Simulation summary

Compound & Space group & Case & Method & Formation energy [eV] \\
\hline
Li13Zn11N12 (lithium zinc nitride) & Pmm2, #25 & neutral nitrogen monovacancy (VN), N-rich & DFT (r2SCAN) & 0.27 \\
Sr2AgAsTe & P6_3/mmc, #194 & neutral tellurium monovacancy (VTe), Te-rich & r²SCAN+rVV10 & 4.44 \\
Sr3B2N4 & Pm-3m, #221 & neutral nitrogen monovacancy (VN), N-rich & r²SCAN+rVV10 & 3.52 \\
Tc2NiRu intermetallic & Cmcm, #63 & neutral nickel monovacancy (VNi), Ni-rich & DFT (r2SCAN) & 2.71 \\
BaSr2Nb6F20 (barium strontium niobium fluoride) & Cc, #9 & neutral niobium monovacancy (VNb), Nb-rich & DFT (r2SCAN) & 1.68 \\
GeAs2O7 & P-1 & neutral O vacancy, O-rich & DFT (r2SCAN) & 2.03 \\
RbB4CN3 & Pmma, #51 & neutral nitrogen monovacancy (VN), N-rich & DFT (r2SCAN) & 7.07 \\
ScAlTe3 (scandium aluminum telluride) & Cmc2_1, #36 & neutral tellurium monovacancy (VTe), Te-rich & HSE06+D3 & 3.16 \\
Zr2GaN (zirconium gallium nitride) & P6_3/mmc, #194 & neutral gallium monovacancy (VGa), Ga-rich & DFT (r2SCAN) & 2.82 \\
Ti7MoN8 (titanium molybdenum nitride) & P4/mmm, #123 & neutral nitrogen monovacancy (VN), N-rich & DFT (r2SCAN) & -0.47 \\
Sc6Al4N3 (scandium aluminum nitride) & C2/m, #12 & neutral aluminum monovacancy (VAl), Al-rich & DFT (r2SCAN) & 0.83 \\
Mn2Pd6B (manganese palladium boride) & Fm-3m, #225 & neutral manganese monovacancy (VMn), Mn-rich & DFT (r2SCAN) & 2.49 \\
Sr3MgCdSb2Te2 & P2/m & neutral Te vacancy, Te-rich & r²SCAN+rVV10 & 4.66 \\
manganese silicon nitride (MnSiN2) & Pna2_1, #33 & neutral nitrogen monovacancy (VN), N-rich & DFT (r2SCAN) & 4.41 \\
Mg3VO4 & Cmmm & neutral V vacancy, V-rich & r²SCAN+U & 1.21 \\
AlGeSe & P-3m1 & neutral Se vacancy, Se-rich & r²SCAN+rVV10 & 4.01 \\